Calculated properties

1. arsenic trichloride (AsCl3) (#19): DFT-HSE06 calculated band gap 4.90 eV
2. yttrium fluorosulfide (YSF) (#194): DFT-r2SCAN electron mass (in the ab plane) 0.65 m_e, electron mass (along c) 0.98 m_e
3. AuIn2 (P21/m): DFT-r2SCAN (remark: elastically unstable) elastic constant (C46) 1.3 GPa
4. potassium gold germanide K4Au7Ge2 (#166): DFT-r2SCAN states at the Fermi level 0.23 per eV per atom